DFT results

formula; symmetry; case; method; remark; result
gaseous ZrF4(py); -; name: tetrafluoro(pyridine)zirconium; ωB97M-V without VV10//ωB97X-D3(BJ); not checked against measurements; mean static electronic polarizability 14.7 Å³
wz-AlN:Zn,Si with 16.7% Zn and 16.7% Si as percentages of all cation sites; -; (0001) thin film under -2% biaxial strain, one quasirandom Al32Zn8Si8N48 supercell, monodomain state; DFT-PBEsol; not checked against measurements; "piezoelectric constant e33 0.94 C/m²; piezoelectric constant e31 -0.70 C/m²; piezoelectric constant e15 -0.48 C/m²; piezoelectric constant e31,f of a clamped film -0.95 C/m²"
amorphous In-Ga-Zn oxide (In:Ga:Zn = 4:2:3); -; "Ga atom (bonded to 4 O; 2.52 Å from the defect) at interstitial H (charge -1; as H on metal; nearest metals Zn at 1.7 Å, In at 2.0 Å, Ga at 2.5 Å, Zn at 3.0 Å and In at 3.1 Å)"; HSE06 on r²SCAN geometries; "such values missed their lab check; a learned potential made the glass; usually not the lowest form at this charge; includes a lasting rearrangement of the glass"; quadrupole coupling C_Q of ⁷¹Ga -8.4 MHz
Ru(0001) (clean surface); -; "reaction [C5H5N]* + Ru(dmbd)(CO)3 → [C5H5N]Ru(dmbd)(CO)2* + CO (Ru(dmbd)(CO)3 = tricarbonyl(2,3-dimethylbutadiene)ruthenium) at a full inhibitor layer of pyridine (bound by pyridine → pyridine*; 2.5 per nm²), at a gas pressure of 10 Pa, in a 1.57 nm² simulation cell"; transition-state theory on optB88-vdW//r²SCAN+rVV10; "not checked against measurements; from a constrained structure, not a true saddle; with estimated vibrations"; "Arrhenius activation energy of the reaction from the adsorbed state (250 °C) 1.62 eV; log10 of the rate constant of the reaction from the adsorbed state in s⁻¹ (250 °C) -3.9; log10 of the reverse rate constant in s⁻¹ (250 °C) 9.7; log10 of the reaction probability per collision (250 °C) -15.4"
Ni(CH3N(CH3)CHCH(CH3)O) adsorbed at the Ni/Si-terminated (111) face of NiSi; -; -; optB88-vdW//rev-vdW-DF2; the same calculation in rev-vdW-DF2 missed its lab check; formation energy (against Ni(s), CH4(g), H2O(g), NH3(g) and H2(g)) 2.23 eV
OH-terminated α-cristobalite SiO2(101), 4.9 single SiOH/nm²; -; "reaction O-MoCl4* + MeOH → O-MoCl3(OMe)* + HCl (co-reactant's ligand exchange; following O-H* + MoCl5 → O-MoCl4* + HCl; the grafted Mo is bonded to one O of the surface), 1.63 nm² simulation cell"; RPBE//r²SCAN+rVV10; "r2SCAN+rVV10 missed its lab check on barriers; the saddle may be that of another motion"; "activation barrier (from the adsorbed state) 0.67 eV; transition-state energy (relative to the separated reactants) 0.48 eV; reverse barrier (from the adsorbed products) 0.17 eV; overall barrier (largest rise from any state to a later one, desorption included) 0.67 eV"
[1-10]-tilt symmetric (118) grain boundary in WSi2 (C11b structure); -; -; PBEsol + Landauer transport; "the same calculation in r2SCAN missed its lab check on pure metals' clean boundaries; sensitive to the cell, as the crystal has few channels"; "specific resistance 9.64 fΩ m²; mean electron reflection probability 61.4 %; Landauer conductance per area 0.06368 ×10¹⁵ S/m²"
testibiopalladite (PdSbTe); -; r²SCAN geometry; r²SCAN + spin-orbit coupling + Boltzmann transport with a constant mean free path; not checked against measurements; "transverse orbital magnetoresistance Δρ/ρ (averaged over three axes, with field times mean free path at 100 T nm) 1.9 %; transverse orbital magnetoresistance Δρ/ρ (averaged over three axes, with field times mean free path at 1000 T nm) 56 %; longitudinal orbital magnetoresistance Δρ/ρ (averaged over three axes, with field times mean free path at 100 T nm) 0.86 %; longitudinal orbital magnetoresistance Δρ/ρ (averaged over three axes, with field times mean free path at 1000 T nm) 23 %"
near-interface V_N, Si3N4 on the polar faces of Al0.25Ga0.75N; -; 4.0 Å inside the a-Si3N4 layer, measured from interface 2 with the N-face (000-1) of Al0.25Ga0.75N, site bonded to 3 Si atoms; DFT-HSE06; one site in one model; "net spin moment (charge state 0) 1 μB; shortest distance across the vacancy, Si-Si (charge state 0) 2.47 Å; largest Hirshfeld spin of one atom, on Si (charge state 0) 0.33 μB"
amorphous Ga-Zn oxide (Ga:Zn = 1:1); -; "Ga atom (neighbours O at 1.83, 1.83, 1.86 and 1.87 Å; nearest metal Zn at 3.12 Å; 4.72 Å from the defect) at an O vacancy (charge +1; the missing O was bonded to 2 Ga and 2 Zn; nearest metals Ga at 1.9 Å, Zn at 1.9 Å, Zn at 2.5 Å, Zn at 3.0 Å and Ga at 3.1 Å)"; HSE06 on r²SCAN geometries; "not checked against measurements; a learned potential made the glass; this method's Ga and In couplings were 30 to 70% too small in two measured radicals; the isotropic part lacks core polarization; this form is never the stable one in HSE06"; "isotropic ⁶⁹Ga hyperfine coupling 129 MHz; principal ⁶⁹Ga hyperfine value (smallest in size) 124 MHz; principal ⁶⁹Ga hyperfine value (middle in size) 124 MHz; principal ⁶⁹Ga hyperfine value (largest in size) 139 MHz"
the gas-phase reaction Al(CH3)3 + Si(NH2)(OSiH3)3 → Al(NHSi(OSiH3)3)(CH3)2 + CH4; -; "second reactant: a molecular model of an amino group on oxide; surface modeled: silicon oxynitride"; ωB97X-D3(BJ); -; "activation entropy at 298 K and 1 bar (from separated reactants, singlet path) -211.5 J/(mol K); zero-point contribution to the activation enthalpy (from separated reactants, singlet path) 0.4 kJ/mol"
W(110) (clean surface); -; "reaction Hf(NMe2)4 → C8H23HfN4* + H* (by C-H scission; Hf(NMe2)4 = tetrakis(dimethylamido)hafnium) at a full inhibitor layer of 1,3-diisopropylimidazol-2-ylidene (bound by IiPr → C9H15N2* + ½ H2; 1.3 per nm²), at a gas pressure of 10 Pa, in a 1.48 nm² simulation cell"; transition-state theory on rev-vdW-DF2//r²SCAN+rVV10; "not checked against measurements; with estimated vibrations"; "Arrhenius activation energy of the reaction from the adsorbed state (250 °C) 0.47 eV; log10 of the rate constant of the reaction from the adsorbed state in s⁻¹ (250 °C) 4.0; log10 of the reverse rate constant in s⁻¹ (250 °C) 1.8; log10 of the reaction probability per collision (250 °C) -7.3"
fluorite CaF2; -; substitutional As impurity at the Ca site; r²SCAN with HSE06 band edges; the host's gap may be too narrow; "transition level above valence band (+1/0) 5.81 eV; transition level below conduction band (+1/0) 3.63 eV; transition level above valence band (0/-1) 6.30 eV; transition level below conduction band (0/-1) 3.14 eV"
OH-covered m-HfO2(001) with 7.6 nm⁻² bridge-bonded OH; -; etch step *Hf + *OH + HI(g) → *Hf-I + H2O(g) (HI turning OH into H2O), in-plane supercell area: 1.06 nm2; RPBE//r²SCAN+rVV10; not checked against measurements; "adsorption energy before reaction (negative if bound) 0.15 eV; reaction energy (from the separated reactants to the separated products) 0.03 eV; reaction energy (from the separated reactants to the adsorbed products, before desorption) -0.28 eV; desorption energy of the gaseous product 0.31 eV"
2H-MoS2 (P63/mmc) with V on 2% of the Mo sites (3.7×10²⁰ cm⁻³); -; bulk layered crystal, periodic array of neutral dopants, at the undoped r2SCAN+rVV10 lattice, no spin-orbit coupling; TASK on r²SCAN+rVV10 geometries; the same calculation in HSE06 missed its lab check; "optical effective mass (undoped host with as many holes in rigid bands) 0.752 m_e; unscreened plasma energy (undoped host with as many holes in rigid bands) 0.823 eV"
B-O5Ta2; #15; substitutional Cl impurity at the O site, 4e position, CN = 2 (Ta), average neighbour distance 1.91 Å; r²SCAN with HSE06 band edges + a polaron self-interaction correction; this method missed its lab check on levels; "zero phonon line (hole capture at charge 0) 4.33 eV; relaxation energy (hole capture at charge 0) 0.61 eV; mean phonon energy (hole capture at charge 0) 77 meV; lower bound on the Huang Rhys factor (hole capture at charge 0) 8.0; classical barrier to nonradiative capture (hole capture at charge 0) 5.64 eV; emission width at 300 K (hole capture at charge 0) 0.54 eV"
hydroxylated rutile SnO2(110), with 4.7 terminal OH and 4.7 bridging OH per nm², after replacing 0.8 OH per nm² by F; -; reaction OH(surface) + HF(g) → F(surface) + H2O(g), in-plane supercell area: 1.29 nm2; RPBE//r²SCAN+rVV10; "not checked against measurements; sensitive to the slab's thickness"; mean reaction energy (from zero up to this coverage) -0.31 eV
the aqueous cleavage of the Ge-Si bond of GeH(GeH3)(SiH3)-SiH3 (a cluster model of SiGe) by F⁻; -; 3 further explicit waters, etchant at 1 mol/L, direct path with no adduct; ωB97M-V/SMD//B3LYP-D4; this method missed its lab check; "electronic energy of the reactant complex relative to the separated reactants -24.4 kJ/mol; electronic energy of the first intermediate relative to the separated reactants (with the bond broken and a new group on the center) 108.0 kJ/mol; electronic energy of the second intermediate relative to the separated reactants (with the bond broken and a new group on the center) 105.8 kJ/mol; electronic energy of the third transition state relative to the separated reactants (H transfer) 124.4 kJ/mol; electronic energy of the product complex relative to the separated reactants 7.8 kJ/mol"
short-circuited thin-film capacitor of (001)-oriented P4mm BaTiO3 contacted by the SrO planes of two SrMoO3(001) electrodes; -; 17 cation planes thick, ending in TiO2, cubic perovskite SrMoO3 strained to fit the film, abrupt single-domain model, planes counted from the interface that the polarization points away from; r²SCAN+rVV10; not checked against measurements; "out-of-plane polar cation-anion offset in cation plane 13 0.09 Å; out-of-plane polar cation-anion offset in cation plane 14 0.06 Å; out-of-plane polar cation-anion offset in cation plane 15 0.06 Å; out-of-plane polar cation-anion offset in cation plane 16 0.03 Å; out-of-plane polar cation-anion offset in cation plane 17 -0.01 Å"
gas-phase reaction Si(CF3)Cl3 → SiCl3 + CF3; -; -; a collision-limit estimate on ωB97M-V//PBE0-D3(BJ); not checked against measurements; "log10 of an upper bound on the high-pressure rate constant in s⁻¹ (200 °C) -20.1; log10 of an upper bound on the high-pressure rate constant in s⁻¹ (300 °C) -13.2; log10 of an upper bound on the high-pressure rate constant in s⁻¹ (400 °C) -8.3"
gaseous iPr-amd; -; name: the neutral radical of the N,N'-diisopropylacetamidinato ligand; ωB97M-V//ωB97X-D3(BJ); -; "N 2p share of the orbital emptied by vertical ionization 83 %; C 2p share of the orbital emptied by vertical ionization 11 %; root-mean-square radius of the orbital emptied by vertical ionization 1.9 Å"
gaseous Fe(C2H4)(CO)3; -; name: tricarbonyl(ethylene)iron; ωB97M-V without VV10//ωB97X-D3(BJ); "not checked against measurements; a ground state's spin is unsure"; mean static electronic polarizability 16.0 Å³
outward diffusion of O at the Al-terminated θ-CuAl2(001) surface; -; 1.4 O atoms/nm², from its most stable site up to 2.15 Å deep to that on the surface; BEEF-vdW on rescaled rev-vdW-DF2 geometries; not checked against measurements; overall barrier (without zero-point energy) 0.87 eV
beta-N4Si3; -; substitutional P impurity at the Si site paired with a substitutional Mg impurity at the Si site, q = -1, point group C1; HSE06 at r²SCAN's lattice; further local modes may be missing; bond length P-N (the shortest at the defect) 1.569 Å